DFT-PBEsol gives the (001) face of GeSiO4 (P2_1/c) (4.7-Å-thick slab) an ionization energy of 8.3 eV.
r2SCAN+D3(BJ) predicts that the point defect Bi_Nb (next to 2 S and 4 Se) in NbSSe (Pm) (25% Bi-doped) has a lattice constant a of 6.143 Å, a lattice constant b of 3.533 Å, a lattice constant c of 6.622 Å, a mean distance from the doped site to its 6 nearest neighbours of 2.798 Å and a change in volume per atom of 8.423 %.
MACE-MPA-0 (machine-learned potential) predicts that Na2TaNbO6 (P4/m) has a shear modulus (Hill average) of 100.6 GPa, a Young's modulus (Hill average) of 240.6 GPa and a highest zone-centre vibration of the computed cell of 880.1 cm⁻¹.
r2SCAN+D3(BJ) predicts that a two-dimensional structure of indium(III) bromide (C2/m) (1-layer slab) has an ionization energy of 7.6 eV.